Simulation summary

Ba3YInSb4 in Pnnm, #58 / r2SCAN / cell volume per atom: 38.4 Å³/atom
AgSc2O2(PO4) in P21/c, #14 / r2SCAN+rVV10 / cell volume per atom: 11.9 Å³/atom
Al2NbVTe6 in C2/c, #15 / r2SCAN+rVV10 / cell volume per atom: 27.3 Å³/atom
Mg2Zn2SiN4 in Cmc21, #36 / r2SCAN / cell volume per atom: 11.4 Å³/atom
La2Mn3Ni4Ga3 in P6/mmm, #191 / r2SCAN / cell volume per atom: 16.7 Å³/atom
Ba2Ru2O7 in Fd-3m, #227 / r2SCAN / cell volume per atom: 14.0 Å³/atom
NaReSiO6 in R-3, #148 / r2SCAN / cell volume per atom: 15.9 Å³/atom
Bi2ZrSnS6 in P21/m / r2SCAN+rVV10 / cell volume per atom: 25.4 Å³/atom
Mg2Ga2O3 in C2/m, #12 / r2SCAN / cell volume per atom: 11.9 Å³/atom
PtGeO3 in C2/c, #15 / r2SCAN / cell volume per atom: 10.6 Å³/atom
Ni2TiSiO6 in Pna21, #33 / r2SCAN+U / cell volume per atom: 10.2 Å³/atom
Ti2MoAl in Fm-3m, #225 / r2SCAN / cell volume per atom: 15.9 Å³/atom
In3SbS4 in R-3m / r2SCAN+rVV10 / cell volume per atom: 23.9 Å³/atom
B3AsO6 in R3, #146 / r2SCAN+rVV10 / cell volume per atom: 11.1 Å³/atom
W3SiN5 in P-62m, #189 / r2SCAN / cell volume per atom: 12.4 Å³/atom
SrLaFeTcO6 in P4/mmm / r2SCAN+U / cell volume per atom: 12.4 Å³/atom
InTe2 in Pnma / r2SCAN+rVV10 / cell volume per atom: 33.2 Å³/atom
CrSn3P4 in P3, #143 / r2SCAN+rVV10 / cell volume per atom: 22.3 Å³/atom
HfSn3 in Pmma / r2SCAN / cell volume per atom: 27.4 Å³/atom
Ho4Ga2AlSi2 in P63/mmc, #194 / r2SCAN / cell volume per atom: 23.4 Å³/atom
Nb2CoPd9 in I4/mmm, #139 / r2SCAN / cell volume per atom: 15.0 Å³/atom
Y2Be2ZrO7 in C2/c, #15 / r2SCAN / cell volume per atom: 11.2 Å³/atom
ordered Ba0.6Ca0.4O in C2/m, #12 / r2SCAN / cell volume per atom: 17.9 Å³/atom
MgSi5 in P31m, #157 / r2SCAN / cell volume per atom: 19.9 Å³/atom